Relaxed structures from a DFT study of these cases, among others:
- the reaction 1/2 H2(g) → H(surface) on initially bare Ir(100), after adsorbing 0.9 H per nm²
- the reaction H(g) → H(surface) on initially bare Ir(100), after adsorbing 0.9 H per nm²
- the removal of one surface atom as Ir(g) on initially bare Ir(100), after adsorbing 0.9 H per nm²
- the removal of one surface atom as Ir(g) on bare Ir(100)
- the reaction 1/2 H2(g) → H(surface) on initially bare Ir(100), after adsorbing 3.4 H per nm²
- the reaction H(g) → H(surface) on initially bare Ir(100), after adsorbing 3.4 H per nm²
- the removal of one surface atom as Ir(g) on initially bare Ir(100), after adsorbing 3.4 H per nm²
- the reaction 1/2 H2(g) → H(surface) on initially bare Ir(100), after adsorbing 6.8 H per nm²

They can include metastable forms and reference structures, such as a clean host or a free molecule. Learned potentials proposed many of the starting structures, and made any amorphous part.

The surface at one coverage (HIr80), relaxed in r2SCAN+rVV10 with the first 32 atoms held:
81
Lattice="10.8437 0 0 0 10.8437 0 0 0 27" pbc="T T F"
Ir 1.355 1.355 2
Ir 4.066 1.355 2
Ir 6.777 1.355 2
Ir 9.488 1.355 2
Ir 1.355 4.066 2
Ir 4.066 4.066 2
Ir 6.777 4.066 2
Ir 9.488 4.066 2
Ir 1.355 6.777 2
Ir 4.066 6.777 2
Ir 6.777 6.777 2
Ir 9.488 6.777 2
Ir 1.355 9.488 2
Ir 4.066 9.488 2
Ir 6.777 9.488 2
Ir 9.488 9.488 2
Ir 0 0 3.917
Ir 2.711 0 3.917
Ir 5.422 0 3.917
Ir 8.133 0 3.917
Ir 0 2.711 3.917
Ir 2.711 2.711 3.917
Ir 5.422 2.711 3.917
Ir 8.133 2.711 3.917
Ir 0 5.422 3.917
Ir 2.711 5.422 3.917
Ir 5.422 5.422 3.917
Ir 8.133 5.422 3.917
Ir 0 8.133 3.917
Ir 2.711 8.133 3.917
Ir 5.422 8.133 3.917
Ir 8.133 8.133 3.917
Ir 1.354 1.355 5.829
Ir 4.068 1.355 5.829
Ir 6.776 1.355 5.833
Ir 9.489 1.355 5.833
Ir 1.355 4.069 5.832
Ir 4.067 4.069 5.832
Ir 6.779 4.065 5.828
Ir 9.487 4.065 5.828
Ir 1.355 6.777 5.835
Ir 4.067 6.777 5.835
Ir 6.776 6.777 5.832
Ir 9.49 6.777 5.832
Ir 1.355 9.486 5.832
Ir 4.067 9.486 5.832
Ir 6.779 9.489 5.828
Ir 9.486 9.489 5.828
Ir 2.711 0.003 7.769
Ir 8.133 0 7.775
Ir 2.711 2.708 7.769
Ir 5.424 2.714 7.773
Ir 8.133 2.711 7.775
Ir 10.841 2.714 7.773
Ir 0.002 5.422 7.783
Ir 2.711 5.418 7.78
Ir 5.42 5.422 7.784
Ir 8.133 5.422 7.776
Ir 0.002 8.133 7.783
Ir 2.711 8.136 7.78
Ir 5.42 8.133 7.783
Ir 8.133 8.132 7.776
Ir 5.424 10.841 7.773
Ir 10.841 10.841 7.773
Ir 1.355 1.355 9.58
Ir 4.067 1.355 9.58
Ir 6.775 1.355 9.583
Ir 9.49 1.355 9.583
Ir 1.353 4.048 9.583
Ir 4.069 4.048 9.583
Ir 6.778 4.065 9.584
Ir 9.487 4.065 9.584
Ir 1.35 6.777 9.608
Ir 4.071 6.777 9.608
Ir 6.785 6.777 9.586
Ir 9.48 6.777 9.586
Ir 1.353 9.506 9.583
Ir 4.069 9.506 9.583
Ir 6.778 9.489 9.584
Ir 9.487 9.489 9.584
H 2.71 6.778 10.774

The surface at one coverage (H4Ir80), relaxed in r2SCAN+rVV10 with the first 32 atoms held:
84
Lattice="10.8437 0 0 0 10.8437 0 0 0 27" pbc="T T F"
Ir 1.355 1.355 2
Ir 4.066 1.355 2
Ir 6.777 1.355 2
Ir 9.488 1.355 2
Ir 1.355 4.066 2
Ir 4.066 4.066 2
Ir 6.777 4.066 2
Ir 9.488 4.066 2
Ir 1.355 6.777 2
Ir 4.066 6.777 2
Ir 6.777 6.777 2
Ir 9.488 6.777 2
Ir 1.355 9.488 2
Ir 4.066 9.488 2
Ir 6.777 9.488 2
Ir 9.488 9.488 2
Ir 0 0 3.917
Ir 2.711 0 3.917
Ir 5.422 0 3.917
Ir 8.133 0 3.917
Ir 0 2.711 3.917
Ir 2.711 2.711 3.917
Ir 5.422 2.711 3.917
Ir 8.133 2.711 3.917
Ir 0 5.422 3.917
Ir 2.711 5.422 3.917
Ir 5.422 5.422 3.917
Ir 8.133 5.422 3.917
Ir 0 8.133 3.917
Ir 2.711 8.133 3.917
Ir 5.422 8.133 3.917
Ir 8.133 8.133 3.917
Ir 1.355 1.352 5.827
Ir 4.066 1.352 5.827
Ir 6.777 1.352 5.827
Ir 9.488 1.352 5.827
Ir 1.355 4.066 5.831
Ir 4.066 4.066 5.831
Ir 6.777 4.066 5.831
Ir 9.488 4.066 5.831
Ir 1.355 6.78 5.827
Ir 4.066 6.78 5.827
Ir 6.777 6.78 5.827
Ir 9.488 6.78 5.827
Ir 1.355 9.488 5.839
Ir 4.066 9.488 5.839
Ir 6.777 9.488 5.839
Ir 9.488 9.488 5.839
Ir 0 0.003 7.791
Ir 2.711 0.003 7.791
Ir 5.422 0.003 7.791
Ir 8.133 0.003 7.791
Ir 0 2.708 7.762
Ir 2.711 2.708 7.762
Ir 5.422 2.708 7.762
Ir 8.133 2.708 7.762
Ir 0 5.424 7.762
Ir 2.711 5.424 7.762
Ir 5.422 5.424 7.762
Ir 8.133 5.424 7.762
Ir 0 8.13 7.791
Ir 2.711 8.129 7.791
Ir 5.422 8.13 7.791
Ir 8.133 8.13 7.791
Ir 1.355 1.39 9.581
Ir 4.066 1.39 9.581
Ir 6.777 1.39 9.581
Ir 9.488 1.39 9.581
Ir 1.355 4.066 9.573
Ir 4.066 4.066 9.573
Ir 6.777 4.066 9.573
Ir 9.488 4.066 9.573
Ir 1.355 6.743 9.581
Ir 4.066 6.743 9.581
Ir 6.777 6.743 9.581
Ir 9.488 6.743 9.581
Ir 1.355 9.488 9.639
Ir 4.066 9.488 9.639
Ir 6.777 9.488 9.639
Ir 9.488 9.488 9.639
H 0 9.488 10.807
H 2.712 9.488 10.807
H 5.419 9.488 10.807
H 8.134 9.488 10.807

The surface at one coverage (H8Ir80), relaxed in r2SCAN+rVV10 with the first 32 atoms held:
88
Lattice="10.8437 0 0 0 10.8437 0 0 0 27" pbc="T T F"
Ir 1.355 1.355 2
Ir 4.066 1.355 2
Ir 6.777 1.355 2
Ir 9.488 1.355 2
Ir 1.355 4.066 2
Ir 4.066 4.066 2
Ir 6.777 4.066 2
Ir 9.488 4.066 2
Ir 1.355 6.777 2
Ir 4.066 6.777 2
Ir 6.777 6.777 2
Ir 9.488 6.777 2
Ir 1.355 9.488 2
Ir 4.066 9.488 2
Ir 6.777 9.488 2
Ir 9.488 9.488 2
Ir 0 0 3.917
Ir 2.711 0 3.917
Ir 5.422 0 3.917
Ir 8.133 0 3.917
Ir 0 2.711 3.917
Ir 2.711 2.711 3.917
Ir 5.422 2.711 3.917
Ir 8.133 2.711 3.917
Ir 0 5.422 3.917
Ir 2.711 5.422 3.917
Ir 5.422 5.422 3.917
Ir 8.133 5.422 3.917
Ir 0 8.133 3.917
Ir 2.711 8.133 3.917
Ir 5.422 8.133 3.917
Ir 8.133 8.133 3.917
Ir 1.353 1.349 5.831
Ir 6.78 1.348 5.832
Ir 4.067 1.361 5.834
Ir 9.487 1.361 5.839
Ir 1.353 4.073 5.831
Ir 4.067 4.061 5.834
Ir 6.78 4.074 5.832
Ir 9.487 4.061 5.839
Ir 1.357 6.772 5.832
Ir 4.063 6.785 5.832
Ir 6.776 6.772 5.826
Ir 9.492 6.783 5.834
Ir 1.357 9.494 5.832
Ir 4.063 9.481 5.832
Ir 6.776 9.494 5.826
Ir 9.492 9.483 5.833
Ir 5.419 -0.001 7.768
Ir 8.135 0.003 7.777
Ir 10.84 0 7.784
Ir 0.007 2.711 7.782
Ir 2.706 2.711 7.773
Ir 5.427 2.711 7.77
Ir 8.126 2.711 7.779
Ir 2.715 5.426 7.776
Ir 5.419 5.423 7.768
Ir 8.135 5.418 7.777
Ir 10.84 5.421 7.784
Ir 0.003 8.133 7.781
Ir 2.707 8.133 7.779
Ir 5.431 8.133 7.771
Ir 8.124 8.133 7.773
Ir 2.715 10.84 7.776
Ir 6.764 1.349 9.6
Ir 9.487 1.348 9.63
Ir 1.369 1.35 9.605
Ir 4.068 1.354 9.6
Ir 1.369 4.072 9.605
Ir 4.068 4.068 9.6
Ir 6.764 4.073 9.599
Ir 9.487 4.074 9.63
Ir 1.357 6.777 9.608
Ir 4.081 6.783 9.605
Ir 6.776 6.786 9.579
Ir 9.473 6.788 9.606
Ir 1.357 9.489 9.608
Ir 4.081 9.483 9.605
Ir 6.776 9.479 9.579
Ir 9.473 9.478 9.606
H 1.387 2.71 10.761
H 6.747 2.709 10.758
H 9.491 2.711 10.792
H 4.081 5.423 10.765
H 9.475 5.426 10.784
H 1.355 8.131 10.771
H 4.081 10.84 10.765
H 9.474 10.838 10.784

The surface at one coverage (H8Ir80), relaxed in r2SCAN+rVV10 with the first 32 atoms held:
88
Lattice="10.8437 0 0 0 10.8437 0 0 0 27" pbc="T T F"
Ir 1.355 1.355 2
Ir 4.066 1.355 2
Ir 6.777 1.355 2
Ir 9.488 1.355 2
Ir 1.355 4.066 2
Ir 4.066 4.066 2
Ir 6.777 4.066 2
Ir 9.488 4.066 2
Ir 1.355 6.777 2
Ir 4.066 6.777 2
Ir 6.777 6.777 2
Ir 9.488 6.777 2
Ir 1.355 9.488 2
Ir 4.066 9.488 2
Ir 6.777 9.488 2
Ir 9.488 9.488 2
Ir 0 0 3.917
Ir 2.711 0 3.917
Ir 5.422 0 3.917
Ir 8.133 0 3.917
Ir 0 2.711 3.917
Ir 2.711 2.711 3.917
Ir 5.422 2.711 3.917
Ir 8.133 2.711 3.917
Ir 0 5.422 3.917
Ir 2.711 5.422 3.917
Ir 5.422 5.422 3.917
Ir 8.133 5.422 3.917
Ir 0 8.133 3.917
Ir 2.711 8.133 3.917
Ir 5.422 8.133 3.917
Ir 8.133 8.133 3.917
Ir 1.355 1.356 5.835
Ir 4.066 1.356 5.835
Ir 6.777 1.356 5.835
Ir 9.488 1.356 5.835
Ir 1.355 4.066 5.835
Ir 4.066 4.066 5.835
Ir 6.777 4.066 5.835
Ir 9.488 4.066 5.835
Ir 1.355 6.777 5.835
Ir 4.066 6.777 5.835
Ir 6.777 6.777 5.835
Ir 9.488 6.777 5.835
Ir 1.355 9.488 5.835
Ir 4.066 9.488 5.835
Ir 6.777 9.488 5.835
Ir 9.488 9.488 5.835
Ir 0 0 7.774
Ir 2.711 0 7.774
Ir 5.422 0 7.774
Ir 8.133 0 7.774
Ir 0 2.711 7.788
Ir 2.711 2.711 7.788
Ir 5.422 2.711 7.788
Ir 8.133 2.711 7.788
Ir 0 5.422 7.774
Ir 2.711 5.422 7.774
Ir 5.422 5.422 7.774
Ir 8.133 5.422 7.774
Ir 0 8.133 7.788
Ir 2.711 8.133 7.788
Ir 5.422 8.133 7.788
Ir 8.133 8.133 7.788
Ir 1.355 1.362 9.608
Ir 4.066 1.362 9.608
Ir 6.777 1.362 9.608
Ir 9.488 1.362 9.608
Ir 1.355 4.06 9.608
Ir 4.066 4.06 9.608
Ir 6.777 4.06 9.608
Ir 9.488 4.06 9.608
Ir 1.355 6.784 9.608
Ir 4.066 6.784 9.608
Ir 6.777 6.784 9.608
Ir 9.488 6.784 9.608
Ir 1.355 9.482 9.608
Ir 4.066 9.482 9.608
Ir 6.777 9.482 9.608
Ir 9.488 9.482 9.608
H 6.777 0 10.765
H 1.355 5.425 10.765
H 4.066 5.423 10.765
H 6.777 5.421 10.765
H 9.488 5.42 10.765
H 1.355 10.842 10.765
H 4.066 10.842 10.765
H 9.488 10.842 10.765

The surface at one coverage (H12Ir80), relaxed in r2SCAN+rVV10 with the first 32 atoms held:
92
Lattice="10.8437 0 0 0 10.8437 0 0 0 27" pbc="T T F"
Ir 1.355 1.355 2
Ir 4.066 1.355 2
Ir 6.777 1.355 2
Ir 9.488 1.355 2
Ir 1.355 4.066 2
Ir 4.066 4.066 2
Ir 6.777 4.066 2
Ir 9.488 4.066 2
Ir 1.355 6.777 2
Ir 4.066 6.777 2
Ir 6.777 6.777 2
Ir 9.488 6.777 2
Ir 1.355 9.488 2
Ir 4.066 9.488 2
Ir 6.777 9.488 2
Ir 9.488 9.488 2
Ir 0 0 3.917
Ir 2.711 0 3.917
Ir 5.422 0 3.917
Ir 8.133 0 3.917
Ir 0 2.711 3.917
Ir 2.711 2.711 3.917
Ir 5.422 2.711 3.917
Ir 8.133 2.711 3.917
Ir 0 5.422 3.917
Ir 2.711 5.422 3.917
Ir 5.422 5.422 3.917
Ir 8.133 5.422 3.917
Ir 0 8.133 3.917
Ir 2.711 8.133 3.917
Ir 5.422 8.133 3.917
Ir 8.133 8.133 3.917
Ir 1.351 1.355 5.829
Ir 4.071 1.355 5.829
Ir 6.773 1.355 5.829
Ir 9.493 1.355 5.829
Ir 1.36 4.066 5.838
Ir 4.062 4.066 5.838
Ir 6.782 4.066 5.838
Ir 9.484 4.066 5.838
Ir 1.351 6.777 5.829
Ir 4.071 6.777 5.829
Ir 6.773 6.777 5.829
Ir 9.493 6.777 5.829
Ir 1.36 9.488 5.838
Ir 4.062 9.488 5.838
Ir 6.782 9.488 5.838
Ir 9.484 9.488 5.838
Ir 0 -0.001 7.778
Ir 2.711 0.006 7.773
Ir 5.422 -0.001 7.779
Ir 8.133 0.005 7.773
Ir 0 2.712 7.779
Ir 2.711 2.705 7.773
Ir 5.422 2.712 7.779
Ir 8.133 2.705 7.773
Ir 0 5.421 7.779
Ir 2.711 5.427 7.773
Ir 5.422 5.421 7.779
Ir 8.133 5.427 7.773
Ir 0 8.133 7.779
Ir 2.711 8.127 7.773
Ir 5.422 8.134 7.779
Ir 8.133 8.127 7.773
Ir 1.35 1.355 9.602
Ir 4.072 1.355 9.602
Ir 6.772 1.355 9.602
Ir 9.494 1.355 9.602
Ir 1.353 4.066 9.627
Ir 4.068 4.066 9.628
Ir 6.775 4.066 9.627
Ir 9.49 4.066 9.627
Ir 1.35 6.777 9.602
Ir 4.072 6.777 9.602
Ir 6.772 6.777 9.602
Ir 9.494 6.777 9.602
Ir 1.353 9.488 9.627
Ir 4.069 9.488 9.627
Ir 6.775 9.488 9.627
Ir 9.49 9.488 9.627
H 2.71 1.355 10.757
H 8.132 1.355 10.757
H 0.001 4.065 10.796
H 2.711 4.068 10.79
H 5.422 4.068 10.795
H 8.133 4.066 10.79
H 2.71 6.777 10.757
H 8.132 6.777 10.757
H 0 9.489 10.796
H 2.711 9.49 10.79
H 5.422 9.49 10.796
H 8.133 9.489 10.79

The surface at one coverage (H16Ir80), relaxed in r2SCAN+rVV10 with the first 32 atoms held:
96
Lattice="10.8437 0 0 0 10.8437 0 0 0 27" pbc="T T F"
Ir 1.355 1.355 2
Ir 4.066 1.355 2
Ir 6.777 1.355 2
Ir 9.488 1.355 2
Ir 1.355 4.066 2
Ir 4.066 4.066 2
Ir 6.777 4.066 2
Ir 9.488 4.066 2
Ir 1.355 6.777 2
Ir 4.066 6.777 2
Ir 6.777 6.777 2
Ir 9.488 6.777 2
Ir 1.355 9.488 2
Ir 4.066 9.488 2
Ir 6.777 9.488 2
Ir 9.488 9.488 2
Ir 0 0 3.917
Ir 2.711 0 3.917
Ir 5.422 0 3.917
Ir 8.133 0 3.917
Ir 0 2.711 3.917
Ir 2.711 2.711 3.917
Ir 5.422 2.711 3.917
Ir 8.133 2.711 3.917
Ir 0 5.422 3.917
Ir 2.711 5.422 3.917
Ir 5.422 5.422 3.917
Ir 8.133 5.422 3.917
Ir 0 8.133 3.917
Ir 2.711 8.133 3.917
Ir 5.422 8.133 3.917
Ir 8.133 8.133 3.917
Ir 1.355 1.355 5.835
Ir 4.066 1.355 5.835
Ir 6.777 1.355 5.835
Ir 9.488 1.355 5.835
Ir 1.355 4.066 5.835
Ir 4.066 4.066 5.835
Ir 6.777 4.066 5.835
Ir 9.488 4.066 5.835
Ir 1.355 6.777 5.835
Ir 4.066 6.777 5.835
Ir 6.777 6.777 5.835
Ir 9.488 6.777 5.835
Ir 1.355 9.488 5.835
Ir 4.066 9.488 5.835
Ir 6.777 9.488 5.835
Ir 9.488 9.488 5.835
Ir 0 0 7.774
Ir 2.711 0 7.774
Ir 5.422 0 7.774
Ir 8.133 0 7.774
Ir 0 2.711 7.774
Ir 2.711 2.711 7.774
Ir 5.422 2.711 7.774
Ir 8.133 2.711 7.774
Ir 0 5.422 7.774
Ir 2.711 5.422 7.775
Ir 5.422 5.422 7.775
Ir 8.133 5.422 7.774
Ir 0 8.133 7.774
Ir 2.711 8.133 7.774
Ir 5.422 8.133 7.775
Ir 8.133 8.133 7.774
Ir 1.355 1.355 9.624
Ir 4.066 1.355 9.624
Ir 6.777 1.355 9.624
Ir 9.488 1.355 9.624
Ir 1.355 4.066 9.624
Ir 4.066 4.066 9.624
Ir 6.777 4.066 9.624
Ir 9.488 4.066 9.624
Ir 1.355 6.777 9.624
Ir 4.066 6.777 9.624
Ir 6.777 6.777 9.624
Ir 9.488 6.777 9.624
Ir 1.355 9.488 9.624
Ir 4.066 9.488 9.624
Ir 6.777 9.488 9.624
Ir 9.488 9.488 9.624
H 0 1.356 10.788
H 2.711 1.355 10.788
H 5.421 1.356 10.788
H 8.133 1.356 10.788
H -0.001 4.067 10.788
H 2.71 4.067 10.788
H 5.422 4.067 10.788
H 8.133 4.067 10.788
H 0 6.778 10.788
H 2.71 6.778 10.788
H 5.422 6.778 10.788
H 8.133 6.778 10.788
H 0 9.489 10.788
H 2.711 9.489 10.788
H 5.422 9.489 10.788
H 8.133 9.489 10.788

The surface at one coverage (H24Ir80), relaxed in r2SCAN+rVV10 with the first 32 atoms held:
104
Lattice="10.8437 0 0 0 10.8437 0 0 0 27" pbc="T T F"
Ir 1.355 1.355 2
Ir 4.066 1.355 2
Ir 6.777 1.355 2
Ir 9.488 1.355 2
Ir 1.355 4.066 2
Ir 4.066 4.066 2
Ir 6.777 4.066 2
Ir 9.488 4.066 2
Ir 1.355 6.777 2
Ir 4.066 6.777 2
Ir 6.777 6.777 2
Ir 9.488 6.777 2
Ir 1.355 9.488 2
Ir 4.066 9.488 2
Ir 6.777 9.488 2
Ir 9.488 9.488 2
Ir 0 0 3.917
Ir 2.711 0 3.917
Ir 5.422 0 3.917
Ir 8.133 0 3.917
Ir 0 2.711 3.917
Ir 2.711 2.711 3.917
Ir 5.422 2.711 3.917
Ir 8.133 2.711 3.917
Ir 0 5.422 3.917
Ir 2.711 5.422 3.917
Ir 5.422 5.422 3.917
Ir 8.133 5.422 3.917
Ir 0 8.133 3.917
Ir 2.711 8.133 3.917
Ir 5.422 8.133 3.917
Ir 8.133 8.133 3.917
Ir 1.355 1.359 5.839
Ir 4.066 1.359 5.839
Ir 6.777 1.359 5.838
Ir 9.488 1.359 5.838
Ir 1.355 4.063 5.839
Ir 4.066 4.063 5.838
Ir 6.777 4.063 5.838
Ir 9.488 4.063 5.839
Ir 1.356 6.781 5.838
Ir 4.066 6.781 5.838
Ir 6.777 6.781 5.838
Ir 9.488 6.781 5.838
Ir 1.355 9.485 5.838
Ir 4.066 9.485 5.838
Ir 6.777 9.485 5.838
Ir 9.488 9.485 5.838
Ir 0 0 7.748
Ir 2.711 0 7.748
Ir 5.422 0 7.748
Ir 8.133 0 7.748
Ir 0 5.422 7.748
Ir 2.711 5.422 7.748
Ir 5.422 5.422 7.748
Ir 8.133 5.422 7.748
Ir 0 2.711 7.768
Ir 2.711 2.711 7.768
Ir 5.422 2.711 7.768
Ir 8.133 2.711 7.768
Ir 0 8.132 7.768
Ir 2.711 8.133 7.768
Ir 5.422 8.133 7.768
Ir 8.133 8.133 7.768
Ir 1.355 1.328 9.654
Ir 4.066 1.328 9.655
Ir 6.777 1.328 9.654
Ir 9.488 1.328 9.655
Ir 1.355 4.093 9.655
Ir 4.066 4.093 9.655
Ir 6.777 4.093 9.655
Ir 9.488 4.093 9.655
Ir 1.355 6.75 9.655
Ir 4.066 6.75 9.655
Ir 6.777 6.75 9.655
Ir 9.488 6.75 9.654
Ir 1.356 9.515 9.654
Ir 4.066 9.515 9.655
Ir 6.777 9.515 9.654
Ir 9.488 9.515 9.655
H 1.356 2.711 10.732
H 4.066 2.711 10.732
H 6.777 2.71 10.732
H 9.488 2.711 10.732
H 1.355 8.133 10.732
H 4.066 8.133 10.732
H 6.776 8.132 10.732
H 9.489 8.133 10.732
H 0 1.134 10.779
H 2.711 1.133 10.779
H 5.422 1.133 10.779
H 8.132 1.133 10.779
H -0.001 4.288 10.779
H 2.711 4.288 10.779
H 5.421 4.288 10.779
H 8.134 4.288 10.779
H 0.001 6.555 10.779
H 2.71 6.555 10.779
H 5.423 6.555 10.779
H 8.131 6.554 10.78
H 0 9.71 10.779
H 2.711 9.71 10.779
H 5.421 9.71 10.779
H 8.133 9.709 10.779

The surface at one coverage (H32Ir80), relaxed in r2SCAN+rVV10 with the first 32 atoms held:
112
Lattice="10.8437 0 0 0 10.8437 0 0 0 27" pbc="T T F"
Ir 1.355 1.355 2
Ir 4.066 1.355 2
Ir 6.777 1.355 2
Ir 9.488 1.355 2
Ir 1.355 4.066 2
Ir 4.066 4.066 2
Ir 6.777 4.066 2
Ir 9.488 4.066 2
Ir 1.355 6.777 2
Ir 4.066 6.777 2
Ir 6.777 6.777 2
Ir 9.488 6.777 2
Ir 1.355 9.488 2
Ir 4.066 9.488 2
Ir 6.777 9.488 2
Ir 9.488 9.488 2
Ir 0 0 3.917
Ir 2.711 0 3.917
Ir 5.422 0 3.917
Ir 8.133 0 3.917
Ir 0 2.711 3.917
Ir 2.711 2.711 3.917
Ir 5.422 2.711 3.917
Ir 8.133 2.711 3.917
Ir 0 5.422 3.917
Ir 2.711 5.422 3.917
Ir 5.422 5.422 3.917
Ir 8.133 5.422 3.917
Ir 0 8.133 3.917
Ir 2.711 8.133 3.917
Ir 5.422 8.133 3.917
Ir 8.133 8.133 3.917
Ir 1.355 1.355 5.839
Ir 4.066 1.355 5.839
Ir 6.777 1.355 5.839
Ir 9.488 1.355 5.839
Ir 1.355 4.066 5.839
Ir 4.066 4.066 5.839
Ir 6.777 4.066 5.839
Ir 9.488 4.066 5.839
Ir 1.355 6.777 5.839
Ir 4.066 6.777 5.839
Ir 6.777 6.777 5.839
Ir 9.488 6.777 5.839
Ir 1.355 9.488 5.839
Ir 4.066 9.488 5.839
Ir 6.777 9.488 5.839
Ir 9.488 9.488 5.839
Ir 0 0 7.744
Ir 2.711 0 7.744
Ir 5.422 0 7.744
Ir 8.133 0 7.744
Ir 0 2.711 7.744
Ir 2.711 2.711 7.744
Ir 5.422 2.711 7.744
Ir 8.133 2.711 7.744
Ir 0 5.422 7.744
Ir 2.711 5.422 7.744
Ir 5.422 5.422 7.744
Ir 8.133 5.422 7.744
Ir 0 8.133 7.744
Ir 2.711 8.133 7.744
Ir 5.422 8.133 7.744
Ir 8.133 8.133 7.744
Ir 1.356 1.356 9.695
Ir 4.066 1.356 9.695
Ir 6.777 1.356 9.695
Ir 9.488 1.356 9.695
Ir 1.355 4.067 9.695
Ir 4.066 4.067 9.695
Ir 6.777 4.067 9.695
Ir 9.488 4.067 9.695
Ir 1.355 6.777 9.695
Ir 4.066 6.777 9.695
Ir 6.777 6.777 9.695
Ir 9.488 6.777 9.695
Ir 1.355 9.488 9.695
Ir 4.066 9.488 9.695
Ir 6.777 9.488 9.695
Ir 9.488 9.488 9.695
H 1.355 0 10.794
H 4.066 0 10.794
H 6.777 0 10.794
H 9.488 0 10.794
H -0.001 1.356 10.794
H 2.71 1.356 10.794
H 5.421 1.356 10.794
H 8.132 1.356 10.794
H 1.355 2.711 10.794
H 4.066 2.711 10.794
H 6.777 2.711 10.794
H 9.488 2.711 10.794
H -0.001 4.067 10.794
H 2.71 4.067 10.794
H 5.421 4.067 10.794
H 8.132 4.067 10.794
H 1.355 5.422 10.794
H 4.066 5.422 10.794
H 6.777 5.422 10.794
H 9.488 5.422 10.794
H 0 6.778 10.794
H 2.71 6.778 10.794
H 5.421 6.778 10.794
H 8.132 6.778 10.794
H 1.355 8.133 10.794
H 4.066 8.133 10.794
H 6.777 8.133 10.794
H 9.488 8.133 10.794
H -0.001 9.489 10.794
H 2.71 9.489 10.794
H 5.421 9.489 10.794
H 8.132 9.489 10.794
